r²SCAN run on AlOs [Pm-3m], isolated [110] nanowire with a diameter of 1.21 nm, made, 36 atoms per unit cell, composition Al18Os18 (remark: this method missed its lab check on elements' work functions; magnetic here, unlike the bulk, perhaps spuriously) finished: WF = 4.53 eV